Calculated properties

1. SrAl (P63/mmc): PBEsol+D3(BJ) (remark: doubtful) density of electronic states g(E) within roughly 0.2 eV on either side of the Fermi level 0.631 states/eV per atom
2. YCu₄Al₂ (I4/mmm, #139): WC density of electronic states g(E) within roughly 0.2 eV on either side of the Fermi level 0.382 states/eV per atom
3. Si₇C (Amm2, #38): PBEsol density of electronic states g(E) within roughly 0.2 eV on either side of the Fermi level 0.114 states/eV per atom
4. Ti₄AlC₂As (P6̄m2, #187): PBEsol density of electronic states g(E) within roughly 0.2 eV on either side of the Fermi level 0.530 states/eV per atom